Calculated properties

HSE06 run on ZnO, S_O-Ag_Zn associate, charge state 0, total spin 1/2, approximate point group C3v finished: net spin magnetization summed over all Ag sites = 0.35 electrons, net spin magnetization summed over all O sites = 0.30 electrons, net spin magnetization summed over all S sites = 0.32 electrons, net spin magnetization summed over all Zn sites = 0.03 electrons
PBEsol on HSE06 geometries run on rutile TiO₂ (P4₂/mnm, tetragonal), Ag_Ti, charge 0, spin 1/2, about D2h symmetry (remark: this charge is never the stable one) finished: net spin magnetization summed over all Ag sites = 0.34 electrons, net spin magnetization summed over all O sites = 0.53 electrons, net spin magnetization summed over all Ti sites = 0.13 electrons
HSE06 run on alpha-quartz SiO₂, Ag_Si, spin-1 center in the +1 charge state, symmetry close to C1 (remark: a lower, rearranged state exists; may be spin-contaminated) finished: net spin magnetization summed over all Ag sites = 0.03 electrons, net spin magnetization summed over all O sites = 1.99 electrons, net spin magnetization summed over all Si sites = -0.02 electrons
DD-PBE0 on HSE06 geometries run on wurtzite GaN (P63mc), interstitial Ag, charge +2, spin 1/2, about Cs symmetry finished: net spin magnetization summed over all Ag sites = 0.12 electrons, net spin magnetization summed over all Ga sites = -0.01 electrons, net spin magnetization summed over all N sites = 0.89 electrons
HSE06 run on α-Al₂O₃ (R3̄c, rhombohedral), Ag_Al, spin-1 center in the 0 charge state, symmetry close to C3 finished: net spin magnetization summed over all Ag sites = 0.85 electrons, net spin magnetization summed over all Al sites = -0.01 electrons, net spin magnetization summed over all O sites = 1.16 electrons